B2GP-PLYP-D3(BJ)//ωB97X-D3(BJ) gives the gas-phase dissociation Cr(C6H6)(CO)3 → Cr(CO)3 + C6H6 (remark: not checked against measurements; the double hybrid and the other functionals disagree; a ground state's spin is unsure) a D_0 of 4.54 eV.
r²SCAN-D4//ωB97X-D3(BJ) gives the gas-phase dissociation TeCl(OSiMe3) → TeCl + OSiMe3 (remark: not checked against measurements) a D_0 of 2.68 eV.
CCSD(T)//ωB97X-D3(BJ) predicts that the unimolecular gas-phase decomposition of Ru(CO)<sub>3</sub>(PH<sub>3</sub>) to Ru(CO)<sub>3</sub> + PH<sub>3</sub> (remark: not checked against measurements; some of this molecule's thresholds have a large triples correction) has a D_0 of 1.59 eV.
r²SCAN-D4//ωB97X-D3(BJ) gives the gas-phase dissociation CoCp(C4H6) → CoCp + 1,3-C4H6 (ligand: butadiene) (remark: not checked against measurements) a D_0 of 3.14 eV.